First-principles data

[DFT (r2SCAN)] Zn2CuO3 (Pm, monoclinic): max. atomic moment = 0.60 μ_B, magnetization = 0.00 T, min(E_non-FM) − EFM = -58 meV per magnetic atom
[r2SCAN+rVV10] Mn2GeSe5 (P-3): max. atomic moment = 4.06 μ_B, magnetization = 0.46 T, modulus of the electron spin polarization P(EF) = 89 %, min(E_non-FM) − EFM = 13 meV per magnetic atom